First-principles data

Formula & System & Theory & Remark & Charge state stable throughout the band gap of amorphous InGaZn$_{4}$O$_{7}$ [e] \\
\hline
O vacancy with 2 added H atoms near the amorphous HfO$_{2}$/amorphous InGaZn$_{4}$O$_{7}$ interface & 0.2 Å into the amorphous HfO2 from interface 1 & HISS & one site in one model; shallow levels aren't counted; the passivant doesn't stay bonded at the defect; the defect moves or rebonds away from this site & 4 \\